First-principles data

## Mn2Fe2PdPt (space group P2/m)
DFT-HSE06 results
remark: not the ground state
density of states within about 0.2 eV of the Fermi energy: 0.384 states/eV per atom
spin polarization near the Fermi level: -31.66 %
largest atomic spin magnetic moment: 4.150 Bohr magnetons

## vanadium(V) sulfide (V2S5) (space group No. 11), under biaxial strain of +1% in the (001) plane
rVV10 results
remark: without LO-TO splitting
maximum zone-center phonon frequency (no LO-TO splitting): 530 1/cm